At the r2SCAN+rVV10 level, ordered Mg₀.₅Cd₀.₅Te (P-4m2, No. 115) shows a relative area of the {001} form in the equilibrium morphology of 5 %.
According to r2SCAN+rVV10, chalcopyrite-type zinc germanium phosphide has a relative area of the {001} form in the equilibrium morphology of 1 %.
According to r2SCAN+rVV10, Mg₂Rh (I4/mmm, No. 139) has a relative area of the {001} form in the equilibrium morphology of 39 %.
According to r2SCAN meta-GGA, PbSi₃ (P-4m2, No. 115) (face: (0 0 1)) (remark: with most of the surface rearranged) has a relative area of the {001} form in the equilibrium morphology of 4.2 %.
At the r2SCAN+rVV10 level, Ag₂BeSiTe₄ (I-4, No. 82) shows a relative area of the {001} form in the equilibrium morphology of 0.5 %.
At the r2SCAN+rVV10 level, Hg4ZnTeSe4 (I-4m2) shows a relative area of the {001} form in the equilibrium morphology of 22.4 %.
According to r2SCAN meta-GGA, Ruddlesden-Popper Sr₂FeO₄ has a relative area of the {001} form in the equilibrium morphology of 39.5 %.